Relaxed structures from a DFT study of Ni on Ga's site at the Ga core of the 90° Shockley partial in GaAs (F-43m)

They can include metastable forms and reference structures, such as a clean host or a free molecule. Learned potentials proposed many of the starting structures, and made any amorphous part.

The defect in the dipole's cell (As288Ga287Ni, charge -1, net moment 2 μB), relaxed in r2SCAN:
576
Lattice="19.6274 -19.6999 0.0151 21.968 19.6999 -0.0305 0 0 16.0337" pbc="T T T"
As 15.682 -13.527 0.01
As 22.631 -13.541 0.006
Ga 18.006 -12.706 0.01
As 10.982 -10.246 0.021
As 17.973 -10.246 0.007
Ga 20.295 -9.433 0.005
As 20.327 -6.974 0.006
As 27.205 -6.998 0
Ga 22.646 -6.154 0.002
Ga 29.507 -6.207 0.019
Ga 8.594 -6.114 0.016
As 8.501 -3.661 0.014
As 22.765 -3.693 0.001
As 29.561 -3.746 0.013
Ga 3.807 -2.864 0.013
Ga 18.19 -2.86 0
Ga 25.084 -2.866 -0.006
As 18.529 -0.417 -0.001
Ga 1.101 0.417 0.022
As 35.444 2.831 0.004
As 21.135 2.872 -0.004
Ga 16.586 3.744 0.001
Ga 23.464 3.706 -0.005
Ga 37.757 3.715 -0.013
As 30.602 6.109 0.031
As 16.717 6.186 0.005
As 23.58 6.162 -0.001
Ga 19 6.989 0.003
Ga 25.908 6.976 0.003
Ga 32.939 6.965 -0.001
As 12.139 9.405 -0.012
As 19.026 9.439 0.004
As 25.946 9.437 -0.001
Ga 14.43 10.206 0.026
Ga 21.318 10.265 -0.004
Ga 28.27 10.263 0.01
As 21.28 12.721 -0.009
As 28.244 12.725 -0.007
Ga 16.687 13.466 -0.008
Ga 23.581 13.545 -0.012
As 23.47 16 -0.022
Ga 18.847 16.802 -0.02
As 3.439 -0.415 0.078
Ga 7.913 0.397 0.051
Ga 30.584 3.623 0.086
As 14.404 12.648 0.071
Ga 31.87 -3.016 0.215
Ga 13.904 0.692 0.248
As 32.425 -0.626 0.723
Ga 11.661 0.618 1.28
As 34.719 -0.612 1.742
As 12.244 -3.565 1.85
Ga 12.182 -6.043 1.942
Ga 24.324 0.425 1.934
As 10.979 2.934 1.879
Ga 13.237 3.806 1.92
Ga 8.73 6.986 1.924
As 16.982 -16.812 2.011
Ga 19.289 -15.982 2.015
As 19.175 -13.53 2.011
As 26.061 -13.511 1.983
Ga 14.475 -12.738 2.015
Ga 21.484 -12.716 2.008
As 14.469 -10.257 2.008
As 21.445 -10.26 2.006
As 28.316 -10.275 1.984
Ga 30.622 -9.516 1.999
Ga 9.818 -9.382 2.029
Ga 16.806 -9.427 2.014
Ga 23.749 -9.438 2.005
As 30.607 -7.085 2.01
As 16.843 -6.96 2.017
As 23.773 -6.985 2.005
As 9.83 -6.893 2.015
Ga 26.078 -6.181 2.001
Ga 19.181 -6.148 2.011
As 5.023 -3.668 2.025
As 19.307 -3.689 2.016
As 26.167 -3.721 1.999
Ga 35.103 -3.033 2.009
Ga 21.644 -2.857 2.002
Ga 28.47 -2.935 2.014
Ga 14.686 -2.788 1.971
As 28.788 -0.475 1.95
As 15.203 -0.377 2.043
As 21.971 -0.409 1.984
Ga 17.496 0.417 2.032
Ga 39.268 0.434 1.972
As 4.243 2.871 1.996
As 17.703 2.873 1.998
As 24.634 2.873 1.988
Ga 34.154 3.579 2.009
Ga 6.504 3.748 1.951
Ga 20.006 3.697 2.002
Ga 27.005 3.671 1.999
As 27.088 6.14 2.001
As 34.102 6.079 1.995
As 13.273 6.232 1.995
As 20.13 6.153 2.006
Ga 29.435 6.948 2.041
Ga 15.574 6.978 2.005
Ga 22.433 6.985 2.005
As 15.582 9.418 2.026
As 22.472 9.445 2.003
As 29.463 9.435 2.014
Ga 17.868 10.238 2.008
Ga 24.784 10.272 2.002
As 17.83 12.688 2.008
As 24.76 12.733 1.996
Ga 20.114 13.524 1.996
Ga 27.078 13.572 2.001
As 20.001 15.978 1.984
Ga 22.281 16.817 1.98
As 21.952 19.274 1.985
Ga 32.89 -6.303 2.116
Ga 7.345 -2.79 2.06
Ga 4.649 0.422 2.062
As 31.706 2.774 2.138
As 32.852 -3.871 2.24
As 7.029 -0.338 2.196
Ga 31.032 0.398 2.454
As 11.758 -0.356 3.62
Ga 11.2 -2.741 3.91
As 38.07 -0.428 3.913
Ga 27.643 0.405 3.905
Ga 35.689 0.418 3.88
As 14.28 2.875 3.946
Ga 9.871 3.793 3.907
As 9.855 6.226 3.938
As 20.442 -16.822 4.016
Ga 22.738 -15.997 4.017
As 15.679 -13.539 4.014
As 22.627 -13.546 4.011
Ga 18.005 -12.714 4.014
Ga 24.924 -12.729 4.002
As 10.983 -10.257 4.026
As 17.975 -10.255 4.013
As 24.872 -10.281 4.006
Ga 27.171 -9.492 3.993
Ga 13.308 -9.381 4.005
Ga 20.297 -9.44 4.011
As 27.162 -7.054 4.004
As 20.331 -6.982 4.01
As 13.327 -6.894 3.982
Ga 29.47 -6.339 4.013
Ga 22.645 -6.156 4.007
Ga 15.683 -6.098 4.018
Ga 8.675 -5.995 4.026
As 29.46 -3.922 4.003
As 36.233 -3.768 4.032
As 22.761 -3.699 4.004
As 15.778 -3.632 4.024
As 8.702 -3.489 4.028
Ga 3.782 -2.876 4.017
Ga 25.075 -2.879 4
Ga 18.162 -2.843 4.017
As 3.44 -0.422 4.014
As 25.345 -0.424 3.975
Ga 1.125 0.422 3.993
Ga 14.056 0.405 4.04
Ga 20.87 0.421 4.023
As 28.146 2.829 4.026
As 21.149 2.873 4.003
As 35.415 2.862 3.996
As 7.58 2.997 3.983
Ga 16.575 3.679 4.002
Ga 23.48 3.702 3.997
Ga 37.754 3.703 3.978
As 16.68 6.137 4.012
As 23.596 6.164 4.003
Ga 12.147 7.006 3.997
Ga 18.977 6.957 4.007
Ga 25.924 6.989 4.003
Ga 32.941 6.951 4.008
As 12.131 9.437 4.01
As 19.009 9.411 4.008
As 25.97 9.459 4.002
Ga 14.439 10.188 4.038
Ga 21.305 10.248 4.006
Ga 28.3 10.305 4.01
As 21.269 12.705 4.001
As 28.307 12.788 3.999
Ga 16.685 13.48 4.02
Ga 23.57 13.532 3.997
As 23.453 15.987 3.986
Ga 18.847 16.819 3.98
As 18.523 -0.402 4.075
Ga 30.567 3.615 4.133
As 30.597 6.101 4.073
As 14.421 12.62 4.08
Ga 31.668 -3.044 4.244
Ga 8.073 0.607 4.281
As 31.152 -0.639 4.771
Ga 10.313 0.595 5.32
As 28.849 -0.623 5.764
As 34.773 -0.478 5.928
Ga 39.246 0.421 5.926
As 10.942 2.919 5.898
As 16.959 -16.822 6.015
Ga 19.274 -15.995 6.018
As 19.167 -13.539 6.021
As 26.052 -13.509 6.024
Ga 14.512 -12.697 6.018
Ga 21.479 -12.725 6.019
As 21.437 -10.269 6.018
As 28.314 -10.268 6.002
As 14.488 -10.23 6.005
Ga 30.616 -9.493 6.032
Ga 9.819 -9.387 6.029
Ga 16.82 -9.416 6.014
Ga 23.742 -9.45 6.01
As 30.604 -7.06 6.041
As 16.856 -6.956 6.009
As 23.759 -6.998 6.013
As 9.83 -6.898 6.027
Ga 26.065 -6.213 6.012
Ga 19.191 -6.148 6.013
Ga 12.178 -6.045 6.006
As 26.129 -3.763 6.012
As 4.998 -3.698 6.013
As 19.317 -3.693 6.01
As 12.231 -3.561 6.004
Ga 28.425 -3.029 5.987
Ga 21.653 -2.863 6.01
Ga 35.076 -2.944 6.019
Ga 7.306 -2.809 6.01
As 21.985 -0.416 6.02
Ga 24.302 0.437 6
As 4.237 2.876 6.011
As 17.69 2.867 6.016
As 24.615 2.883 6.011
Ga 6.507 3.749 6.014
Ga 13.234 3.707 5.972
Ga 20.006 3.685 6.007
Ga 26.971 3.699 6.004
Ga 34.234 3.695 6.038
As 20.121 6.145 6.012
As 13.258 6.158 5.993
As 27.077 6.161 6.015
As 34.156 6.158 6.011
Ga 15.556 6.95 6.021
Ga 8.72 6.991 5.962
Ga 22.43 6.974 6.006
Ga 29.42 6.976 6.049
As 15.573 9.396 6.041
As 22.467 9.433 6.008
As 29.458 9.453 6.022
Ga 17.865 10.216 6.013
Ga 24.781 10.257 6.005
As 17.836 12.665 6.011
As 24.749 12.716 5.999
Ga 20.113 13.527 6.003
Ga 27.065 13.548 5.996
As 20.001 15.987 5.989
Ga 22.284 16.826 5.989
As 21.968 19.286 5.961
Ga 32.898 -6.295 6.094
Ga 14.644 -2.772 6.055
As 6.749 -0.401 6.087
Ga 4.469 0.412 6.051
Ga 17.323 0.422 6.072
As 32.865 -3.859 6.173
As 14.931 -0.325 6.193
As 31.907 2.827 6.152
Ga 32.547 0.445 6.46
As 10.198 -0.388 7.631
Ga 10.816 -2.771 7.912
As 25.505 -0.423 7.94
Ga 27.896 0.418 7.899
Ga 35.927 0.394 7.883
Ga 9.883 3.761 7.925
As 20.432 -16.824 8.025
Ga 22.727 -15.999 8.025
As 15.683 -13.527 8.026
As 22.632 -13.541 8.024
Ga 18.007 -12.706 8.027
Ga 24.92 -12.688 8.02
As 10.983 -10.247 8.038
As 17.973 -10.246 8.024
As 24.885 -10.242 8.017
Ga 27.193 -9.452 8.011
Ga 13.318 -9.41 8.013
Ga 20.296 -9.433 8.022
As 20.328 -6.974 8.023
As 27.205 -7 8.019
As 13.358 -6.939 7.989
Ga 22.646 -6.154 8.02
Ga 29.507 -6.208 8.038
Ga 8.596 -6.113 8.032
Ga 15.706 -6.128 8.018
As 36.224 -3.795 8.005
As 8.503 -3.659 8.03
As 15.83 -3.672 8.016
As 22.765 -3.694 8.018
As 29.561 -3.748 8.03
Ga 3.806 -2.866 8.029
Ga 18.19 -2.861 8.019
Ga 25.085 -2.867 8.011
As 18.528 -0.418 8.023
As 38.222 -0.435 7.965
Ga 1.099 0.416 8.034
Ga 20.848 0.423 8.004
As 35.445 2.831 8.02
As 7.633 2.876 7.997
As 21.131 2.872 8.021
As 28.183 2.858 7.984
As 14.351 3.002 8.021
Ga 16.634 3.744 8.026
Ga 23.462 3.706 8.014
Ga 37.758 3.715 8.004
As 30.602 6.109 8.048
As 9.848 6.196 7.963
As 16.707 6.182 8.029
As 23.581 6.161 8.016
Ga 12.149 6.965 8.005
Ga 18.998 6.986 8.018
Ga 25.909 6.976 8.02
Ga 32.939 6.965 8.016
As 12.136 9.401 8.008
As 19.021 9.435 8.022
As 25.946 9.437 8.016
Ga 14.43 10.197 8.047
Ga 21.316 10.262 8.012
Ga 28.271 10.263 8.027
As 21.277 12.718 8.008
As 28.246 12.727 8.01
Ga 16.685 13.461 8.009
Ga 23.579 13.543 8.004
As 23.469 15.998 7.994
Ga 18.845 16.799 7.997
As 3.436 -0.417 8.086
Ga 7.908 0.396 8.067
Ga 30.584 3.623 8.102
As 14.402 12.64 8.086
Ga 31.869 -3.017 8.232
Ga 13.885 0.619 8.284
As 32.425 -0.626 8.74
Ga 11.641 0.606 9.319
As 34.719 -0.613 9.759
As 12.244 -3.566 9.866
As 10.976 2.926 9.909
As 16.982 -16.813 10.027
Ga 19.289 -15.983 10.031
As 19.175 -13.531 10.028
As 26.06 -13.515 10.008
Ga 14.475 -12.738 10.032
Ga 21.484 -12.716 10.026
As 14.469 -10.257 10.025
As 21.445 -10.261 10.024
As 28.316 -10.277 10.011
Ga 30.624 -9.522 10.026
Ga 9.818 -9.382 10.046
Ga 16.806 -9.427 10.03
Ga 23.749 -9.439 10.025
As 30.607 -7.089 10.027
As 16.843 -6.96 10.035
As 23.773 -6.985 10.023
As 9.83 -6.892 10.033
Ga 26.078 -6.181 10.019
Ga 19.181 -6.148 10.029
Ga 12.182 -6.044 9.957
As 5.019 -3.672 10.041
As 19.307 -3.689 10.035
As 26.167 -3.722 10.016
Ga 35.103 -3.034 10.025
Ga 21.643 -2.857 10.019
Ga 28.47 -2.935 10.031
Ga 14.685 -2.786 10.001
As 28.789 -0.475 9.966
As 21.97 -0.409 10.003
Ga 24.323 0.425 9.95
Ga 39.269 0.434 9.987
As 4.239 2.87 10.013
As 17.689 2.877 10.045
As 24.633 2.873 10.006
Ga 34.154 3.579 10.025
Ga 6.501 3.743 9.981
Ga 19.996 3.696 10.03
Ga 27.004 3.671 10.016
Ga 13.23 3.795 10.038
As 27.087 6.14 10.018
As 34.103 6.079 10.011
As 13.27 6.223 10.031
As 20.125 6.152 10.023
Ga 8.729 6.985 9.981
Ga 15.57 6.973 10.04
Ga 22.43 6.984 10.021
As 15.58 9.414 10.046
As 22.47 9.443 10.019
As 29.463 9.435 10.031
Ga 17.866 10.236 10.028
Ga 24.783 10.27 10.018
As 17.829 12.686 10.025
As 24.758 12.731 10.012
Ga 20.113 13.523 10.014
Ga 27.075 13.569 10.017
As 20.001 15.977 10
Ga 22.281 16.817 9.997
As 21.953 19.274 10
Ga 32.889 -6.305 10.133
Ga 7.341 -2.797 10.076
As 15.196 -0.376 10.093
Ga 4.636 0.42 10.072
Ga 17.487 0.421 10.053
Ga 29.435 6.948 10.058
As 7.009 -0.348 10.2
As 31.707 2.775 10.155
As 32.852 -3.872 10.256
Ga 31.032 0.399 10.471
As 11.757 -0.363 11.646
Ga 11.199 -2.743 11.926
As 38.072 -0.426 11.93
Ga 27.644 0.405 11.921
Ga 35.69 0.418 11.896
As 20.44 -16.822 12.033
Ga 22.736 -15.998 12.036
As 15.679 -13.539 12.031
As 22.626 -13.546 12.03
Ga 18.004 -12.715 12.03
Ga 24.922 -12.731 12.026
As 10.983 -10.257 12.043
As 17.975 -10.256 12.029
As 24.873 -10.282 12.025
Ga 27.171 -9.49 12.017
Ga 13.307 -9.38 12.021
Ga 20.296 -9.44 12.028
As 27.162 -7.053 12.023
As 20.331 -6.983 12.027
As 13.326 -6.893 11.999
Ga 29.47 -6.339 12.029
Ga 22.644 -6.155 12.024
Ga 15.683 -6.099 12.036
Ga 8.672 -5.993 12.043
As 29.46 -3.922 12.019
As 36.234 -3.766 12.048
As 22.761 -3.699 12.02
As 15.778 -3.635 12.047
As 8.699 -3.488 12.045
Ga 3.781 -2.877 12.034
Ga 25.075 -2.878 12.016
Ga 18.16 -2.84 12.035
As 3.439 -0.423 12.032
As 25.346 -0.423 11.991
Ga 1.125 0.422 12.009
Ga 20.865 0.422 12.041
As 28.147 2.83 12.043
As 21.147 2.873 12.024
As 35.415 2.861 12.013
As 7.58 2.978 12.003
Ga 16.503 3.676 12.041
Ga 23.477 3.702 12.014
Ga 37.755 3.703 11.994
Ga 9.883 3.753 11.969
As 16.679 6.137 12.041
As 9.879 6.198 11.971
As 23.594 6.164 12.019
Ga 18.971 6.956 12.025
Ga 25.922 6.988 12.019
Ga 32.941 6.951 12.025
As 12.135 9.427 12.032
As 19.011 9.412 12.026
As 25.969 9.458 12.018
Ga 21.304 10.249 12.023
Ga 28.299 10.304 12.027
As 21.27 12.706 12.018
As 28.305 12.787 12.015
Ga 16.686 13.482 12.037
Ga 23.57 13.532 12.013
As 23.452 15.987 12.003
Ga 18.848 16.821 11.997
As 18.518 -0.399 12.094
Ga 14.038 0.469 12.075
As 14.192 2.93 12.109
Ga 30.567 3.615 12.149
As 30.596 6.101 12.09
Ga 12.178 6.989 12.068
Ga 14.438 10.191 12.059
As 14.421 12.623 12.096
Ga 31.668 -3.044 12.26
Ga 8.046 0.575 12.282
As 31.152 -0.639 12.787
Ga 10.265 0.568 13.32
As 28.85 -0.623 13.78
As 34.774 -0.477 13.945
Ga 39.248 0.422 13.944
As 11.005 2.819 13.9
As 16.959 -16.821 14.032
Ga 19.274 -15.995 14.036
As 19.165 -13.539 14.038
As 26.058 -13.515 14.04
Ga 14.511 -12.696 14.035
Ga 21.477 -12.725 14.036
As 21.436 -10.269 14.034
As 28.318 -10.275 14.018
As 14.488 -10.23 14.022
Ga 30.619 -9.492 14.048
Ga 9.818 -9.386 14.046
Ga 16.82 -9.418 14.031
Ga 23.741 -9.449 14.026
As 16.856 -6.959 14.026
As 23.759 -6.998 14.03
As 9.829 -6.897 14.044
Ga 26.064 -6.21 14.028
Ga 19.191 -6.148 14.03
Ga 12.177 -6.043 14.023
As 26.128 -3.761 14.028
As 4.995 -3.7 14.031
As 19.317 -3.693 14.026
As 12.229 -3.56 14.022
Ga 28.426 -3.029 14.003
Ga 21.652 -2.863 14.027
Ga 35.076 -2.942 14.036
Ga 7.303 -2.81 14.029
As 21.985 -0.416 14.035
Ga 24.302 0.437 14.016
As 4.236 2.874 14.029
As 17.677 2.876 14.034
As 24.616 2.883 14.027
Ga 6.509 3.74 14.03
Ga 19.992 3.684 14.023
Ga 26.971 3.699 14.02
Ni 13.102 3.791 14.004
As 13.326 6.109 14.02
As 20.12 6.145 14.028
As 27.076 6.161 14.031
As 34.156 6.158 14.028
Ga 8.732 6.98 13.978
Ga 15.56 6.987 14.043
Ga 22.427 6.973 14.023
As 22.467 9.433 14.024
As 29.457 9.453 14.039
Ga 17.876 10.234 14.03
Ga 24.78 10.256 14.022
As 17.844 12.679 14.028
As 24.748 12.715 14.016
Ga 20.119 13.536 14.019
Ga 27.063 13.547 14.013
As 20.005 15.994 14.006
Ga 22.287 16.83 14.006
As 21.972 19.289 13.981
As 30.605 -7.059 14.057
Ga 32.898 -6.293 14.11
Ga 14.641 -2.761 14.071
As 6.738 -0.406 14.113
Ga 4.463 0.411 14.073
Ga 17.311 0.434 14.089
Ga 34.234 3.695 14.055
Ga 29.419 6.976 14.066
As 15.589 9.425 14.059
As 32.865 -3.857 14.19
As 14.921 -0.317 14.208
As 31.907 2.827 14.169
Ga 32.547 0.445 14.476
As 10.199 -0.395 15.647
Ga 10.812 -2.771 15.932
Ga 27.896 0.418 15.916
Ga 35.927 0.394 15.9
As 14.299 3.065 15.903
Ga 9.913 3.73 15.885
As 20.432 -16.823 16.043
Ga 22.727 -15.999 16.041
Ga 24.919 -12.689 16.028
As 24.886 -10.243 16.032
Ga 13.317 -9.409 16.03
Ga 27.193 -9.45 16.02
As 13.357 -6.938 16.006
Ga 15.706 -6.129 16.033
As 36.226 -3.791 16.023
As 15.832 -3.675 16.025
As 25.505 -0.422 15.956
As 38.223 -0.433 15.982
Ga 20.847 0.423 16.018
As 7.645 2.876 16.01
As 28.183 2.858 16.001
As 9.876 6.176 15.963
Ga 12.18 6.968 15.974
